DFT results

- Al₈Te₄SeS₃, isolated sheet: optB86b-vdW (remark: doubtful) IP 5.23 eV
- CdHgBeTe3 (P3m1), (11-20) surface, 8.9 Å film: DFT (LDA) IP 5.46 eV
- CuPt-ordered In₀.₅Ga₀.₅As(11-20) surface, 6.2 Å film: DFT-PBEsol IP 4.99 eV
- monoclinic Al₃YN₄(1 0 0) surface (C2/m, no. 12), 9.9 Å film: DFT-PBEsol IP 3.89 eV
- GaInAl₂Se₄, isolated sheet: AM05 (remark: doubtful) IP 5.84 eV
- orthorhombic ordered Mg₀.₆Cd₀.₄O(0 1 0) surface (Immm, no. 71), 6.7 Å film: DFT-PBEsol IP 5.13 eV
- monoclinic WTeS (C2/m, no. 12), isolated sheet, 2 layers: RPBE IP 4.42 eV
- rhombohedral NbLiO₃(11-20) surface (R3c, no. 161), 10.3 Å film: HSE06@PBE IP 8.15 eV
- orthorhombic TiSiO₄(1 0 0) surface (Cmmm, no. 65), 12.6 Å film: HSEsol IP 8.85 eV
- tetragonal Li₂BaGeS₄(1 0 0) surface (I-42m, no. 121), 10.0 Å film: r²SCAN+D3(BJ) IP 6.36 eV
- wurtzite AlAs (P63mc), (11-20) surface, 6.0 Å film: HSE06@PBE IP 5.85 eV [observed: AlAs (F-43m): ionisation energy = 6 eV]
- trigonal Zn₅MgO₆(10-10) surface (P31m, no. 157), 9.9 Å film: PBE+D3(BJ) IP 6.32 eV
- orthorhombic ordered In₀.₂Ga₀.₈As(1 0 0) surface (Imm2, no. 44), 4.1 Å film: DFT (LDA) IP 5.24 eV
- zinc-blende ZnSe (F-43m), (110) surface, 18.3 Å film: DFT (LDA) IP 5.89 eV [observed: ionisation energy = 6.82 eV ((110) face, photothreshold)]
- AlN, (10-10)-oriented film, about 14 Å thick: PBE+D3 IP 5.68 eV
- tetragonal ZnBeO₂(1 1 0) surface (I-42d, no. 122), 4.6 Å film: DFT-PBE IP 6.24 eV
- tetragonal Al₃PAs₂(1 0 0) surface (I-4m2, no. 119), 9.9 Å film: PBE+D3 IP 5.40 eV
- MnPtS4, sheet: HSEsol IP 6.58 eV
- orthorhombic BiBaO₂Cl(1 0 0) surface (Cmcm, no. 63), 8.7 Å film: DFT-r2SCAN IP 4.91 eV
- orthorhombic Ta₂O₅(0 1 0) surface (Pmmn, no. 59), 6.6 Å film: HSE06@PBE IP 6.86 eV
- orthorhombic Na₂Te(0 1 0) surface (Pnma, no. 62), 4.8 Å film: PBE0@PBE IP 4.71 eV
- monoclinic Hf₂S₂SeTe (Pm, no. 6), isolated sheet, 1 layer: DFT-r2SCAN IP 5.17 eV
- orthorhombic Al₂GaP₂N(1 0 0) surface (Imm2, no. 44), 9.0 Å film: PBE0@PBE IP 6.09 eV
- Na2BrCl (P4/mmm), (110) surface, 14.4 Å film: DFT-PBEsol IP 6.54 eV